| compound | space group | case | method | remark | most positive thermodynamically stable charge state [e] | lowest value of q among the stable charge states [e] |
|---|---|---|---|---|---|---|
| Al3 In1 P4 | P-43m | Cu-on-In substitution (Cu_{In}), an ordered alloy | DD-RSH-CAM | this method missed its lab check | 0.00 | -2 |
| polar orthorhombic zirconia | - | Na-on-Zr substitution (Na_{Zr}) | hybrid DFT (HSE06) | - | 1 | -3 |
| Ga3AlP4 | P-43m | Zn on Al's site, an ordered alloy | DD-RSH-CAM | this method missed its lab check | 0.00 | -1 |
| 3R-molybdenum disulfide | - | K interstitial (K_{i}) | DD-RSH-CAM | a lower state may be missing; this method missed its lab check | 1 | 0.00 |